DFT results

freestanding (001)-oriented Hf$_{0.5}$Zr$_{0.5}$O$_{2}$ thin film 6 cation layers thick, cut from the ferroelectric orthorhombic Pca2_1 phase, polar axis c, Hf and Zr in alternate planes, 1×2 cell, with 2 × (OH⁻ added on the positive face and H⁺ added on the negative face), doped with 1 La for Hf and 1 interstitial H per 53 Å² cell, dopants in the outermost cation layer at the polarization's positive face by one-shot HSE06 on r2SCAN+rVV10 orbitals and geometries (remark: not checked against measurements; sensitive to the arrangement of H; the k-mesh can miss a band edge) -> ionisation energy (polarization's positive face) 6.90 eV, ionisation energy (polarization's negative face) 6.47 eV, electron affinity (polarization's positive face) 1.74 eV, electron affinity (polarization's negative face) 1.31 eV, calculated band gap (counting any surface states) 5.15 eV
freestanding (100)-oriented ZrO$_{2}$ thin film 6 cation layers thick, cut from the ferroelectric orthorhombic Pca2_1 phase, polarization along c, NH$_{3}$ adsorbed on both sides, 2 per side per 26 Å² surface cell by one-shot HSE06 on r2SCAN+rVV10 orbitals and geometries (remark: this method missed its lab check; sensitive to the arrangement of H; the k-mesh can miss a band edge) -> ionisation energy (from the bulk band edge, mean of both faces) 5.06 eV
a free-standing (100) film of 12 cation layers cut from antipolar orthorhombic (Pbca) Hf0.5Zr0.5O2, indexed on a 10.0 × 5.2 × 5.1 Å cell, Hf and Zr in alternate planes, bare by one-shot HSE06 on r2SCAN+rVV10 orbitals and geometries (remark: not checked against measurements; the k-mesh can miss a band edge) -> ionisation energy (mean of both faces) 8.15 eV, electron affinity (mean of both faces) 2.83 eV, calculated band gap (counting any surface states) 5.32 eV
isolated slab with 4 metal-atom layers built from bulk P21/c HfO$_{2}$ in the (110) orientation, unpassivated by r2SCAN+rVV10 (remark: not checked against measurements; the k-mesh can miss a band edge) -> ionisation energy (mean of both faces) 6.23 eV, electron affinity (mean of both faces) 1.85 eV, calculated band gap (counting any surface states) 4.39 eV
isolated MgO(110) slab of 10 cation planes built from the B1 (Fm-3m) phase, 2×2 slab model with a 50 Å² cross section, 5 H$_{2}$O added to each of its two faces by one-shot HSE06 on r2SCAN+rVV10 orbitals and geometries (remark: not checked against measurements; some molecules are loosely bound and turn easily; sensitive to the arrangement of H; the k-mesh can miss a band edge) -> ionisation energy (mean of both faces) 7.50 eV, electron affinity (mean of both faces) 1.35 eV, calculated band gap (counting any surface states) 6.15 eV
free-standing SnO$_{2}$(001) thin film (rutile, P42/mnm, 7 cation layers), unpassivated by one-shot HSE06 on r2SCAN+rVV10 orbitals and geometries (remark: this method missed its lab check; the k-mesh can miss a band edge) -> ionisation energy (from the bulk band edge, mean of both faces) 7.52 eV
free-standing (110) film of 5 cation layers cut from zinc blende (F-43m) GaN, indexed with a = 4.5 Å, b = 4.5 Å, c = 4.5 Å, no adsorbates by HSE06 on r2SCAN+rVV10 geometries (remark: not checked against measurements; the k-mesh can miss a band edge) -> ionisation energy (mean of both faces) 6.42 eV, electron affinity (mean of both faces) 3.70 eV, calculated band gap (counting any surface states) 2.72 eV
a free-standing (001) film of 3 cation layers cut from θ (C2/m) Al2O3, indexed on a 11.8 × 2.9 × 5.6 Å cell, bare by HSE06 on r2SCAN+rVV10 geometries (remark: not checked against measurements; the k-mesh can miss a band edge) -> ionisation energy (face with the higher vacuum level) 7.71 eV, ionisation energy (face with the lower vacuum level) 7.05 eV, electron affinity (face with the higher vacuum level) 3.74 eV, electron affinity (face with the lower vacuum level) 3.09 eV, calculated band gap (counting any surface states) 3.96 eV
free-standing GeO$_{2}$(110) thin film (rutile, P42/mnm, 6 cation layers), unpassivated by r2SCAN+rVV10 (remark: not checked against measurements; the k-mesh can miss a band edge) -> ionisation energy (mean of both faces) 8.21 eV, electron affinity (mean of both faces) 6.05 eV, calculated band gap (counting any surface states) 2.16 eV
freestanding (001)-oriented ZrO$_{2}$ thin film 6 cation layers thick, cut from the ferroelectric orthorhombic Pca2_1 phase, polar c axis, 1×2 cell, 2 OH⁻ on the P+ face and 2 H⁺ on the P− face, 2 Al_Zr + 1 V_O per 53 Å² cell, Al in the outermost cation layer of the P+ face by one-shot HSE06 on r2SCAN+rVV10 orbitals and geometries (remark: not checked against measurements; includes a lasting rearrangement of the host; sensitive to the arrangement of H; the k-mesh can miss a band edge) -> ionisation energy (polarization's positive face) 7.66 eV, ionisation energy (polarization's negative face) 6.72 eV, electron affinity (polarization's positive face) 2.29 eV, electron affinity (polarization's negative face) 1.35 eV, calculated band gap (counting any surface states) 5.37 eV
free-standing (112)-oriented anatase TiO$_{2}$ film (I41/amd, 6 cation layers thick), under -2% biaxial strain, clean surfaces by r2SCAN+rVV10 (remark: not checked against measurements; the k-mesh can miss a band edge) -> ionisation energy (mean of both faces) 8.16 eV, electron affinity (mean of both faces) 5.46 eV, calculated band gap (counting any surface states) 2.70 eV